compound, space group, theory, bulk elastic modulus [GPa]
h-ZrRuP, -, DFT-r2SCAN, 224
NiPdAlF6, C2/c, r2SCAN+U, 60
Ba4AgAuO6, Cmcm, DFT-r2SCAN, 79
Ag2AuSiTe4, I-42m, r2SCAN+rVV10, 54
Ti6Pd5Al, Immm, DFT-r2SCAN, 154
ordered Hg0.5Zn0.5Te, Pna2_1, r2SCAN+rVV10, 47
CaAg5In, I-4m2, DFT-r2SCAN, 77
Ba2Ni5Si4, C2/m, DFT-r2SCAN, 73